Compound; Space group; lab value; Theory; Static relative permittivity
columbite-(Mn) (MnNb2O6); -; static permittivity 20.9 (ceramic, at 6.8 GHz); r2SCAN+U, with HSE06's ε∞; 22.7
Mg2GeO4; Fd-3m; -; r2SCAN0; 7.6
Ca2Cd2TeSe3; C2; -; HSEsol; 7.6
Sr5Ga6O14; P21/c; -; DFT-HSE06; 11.7
wadsleyite (Mg2SiO4); -; Mg2SiO4 (forsterite, Pnma): static permittivity 6.2 (298 K); DFT-r2SCAN; 7.6
stannite Cu2ZnSiS4; I-42m; -; DFT-r2SCAN; 9.1
In5P3S3; Pmm2; -; DFT-HSE06; 11.0
InGeTe3; P-31m; -; DFT-r2SCAN; 16.9
Be3Si9B36C; R3m; -; DFT-r2SCAN; 11.4
Sr5W2N7; P-1; -; DFT-r2SCAN; 13.2
Lu3CuO6; P-1; -; DFT-HSE06; 14.6
Ca3Al2Si3O12 garnet; -; static permittivity 8.53 (grossular, 298 K); r2SCANh; 8.4
Ba4Ta2O9; P-3c1; -; DFT-r2SCAN; 20.3
Mg3Se2S; Cmc21; -; DFT-HSE06; 6.7
MgNiSi2O6; C2/c; -; r2SCAN+U, with HSE06's ε∞; 7.3
ν-DyBO3; -; -; r2SCAN0; 10.9
PbNi2V2O8; I41cd; -; r2SCAN+U, with HSE06's ε∞; 14.7
B-Nb2O5; C2/c; Nb2O5 (amorphous): static permittivity 40; r2SCANh; 34.2
LaZrSbO6; P312; -; PBE0; 17.5
TlGdMo2O8; Pbcn; -; r2SCAN+U, with HSE06's ε∞; 12.1
AlTa2O6; Cmmm; -; r2SCANh; 28.0
calcite LuBO3; R-3c; -; r2SCANh; 11.3
AgCdAlTe3; I-42d; -; DFT-r2SCAN; 10.1
BiScO4; P2/c; -; DFT-HSE06; 16.3